NiH(tmeda)Cl adsorbed on Ni(111), tmeda: tetramethylethylenediamine by rev-vdW-DF2 (remark: some starts fell apart, so it may be short-lived) -> shortest bond from adsorbate Ni to surface Ni 2.38 Å, minimum adsorbate–surface Cl–Ni distance 2.32 Å, minimum adsorbate–surface H–Ni distance 1.76 Å, longest intra-adsorbate Ni-N bond length 2.12 Å, longest intra-adsorbate C-N bond length 1.49 Å, intra-adsorbate C–C bond length 1.51 Å